First-principles data

At the r2SCAN meta-GGA level, Ag5KS3 in P-62c shows a me* in the ab plane of 0.20 mₑ and an electron mass parallel to the c-axis of 0.16 mₑ.
According to r2SCAN+rVV10, GdLa3O in Pm-3m has an absorption cross section per unit volume of a small sphere in water from 400 to 700 nm of 20 μm²/μm³ and an absorption cross section per unit volume of a small sphere in water from 700 to 1350 nm of 4.2 μm²/μm³.
At the r2SCAN meta-GGA level, Sc3NbAl8 in R3m shows a bulk modulus B of 108 GPa.
At the r2SCAN meta-GGA level, Ba2CCo2Ge2 in P-1 shows a D(EF) of 0.46 per eV per atom.
According to r2SCAN+U shifted to the HSE06 gap, Ba3FeGe5O14 in C2 has a calculated energy difference ΔE (absorption onset minus band gap) of 2.18 eV, an E_onset (direct absorption, α = 10/μm) of 5.58 eV, an α_direct at λ = 589 nm of 0.042 per μm and a maximum theoretical PV efficiency for a 0.5-micrometer-thick absorber (direct absorption only) of 2.0 %.
According to r2SCAN meta-GGA, CeOs2B2 in Fddd has a partial DOS of Ce 5d states at EF per eV and Ce atom of 0.37, a partial DOS of Ce 4f states at EF per eV and Ce atom of 3.04, a partial DOS of Os 5d states at EF per eV and Os atom of 0.36 and a partial DOS of B 2p states at EF per eV and B atom of 0.11.
According to r2SCAN+U+rVV10, LiTl2VCl5 in Cmc21 has a 6s orbital population per Tl atom (occupied states) of 1.9, a centroid of the occupied Tl 6s PDOS (E_VBM = 0) of -4.27 eV, a 6p orbital population per Tl atom (occupied states) of 0.8, a 3d orbital population per V atom (occupied states) of 3.6, a centroid of the occupied V 3d PDOS (E_VBM = 0) of -1.03 eV and a 3p orbital population per Cl atom (occupied states) of 5.5.
According to r2SCAN meta-GGA, AgPt3Zr8 in P4/mmm has an ε′(633 nm) of -3.8 and an ε2 at 633 nm of 29.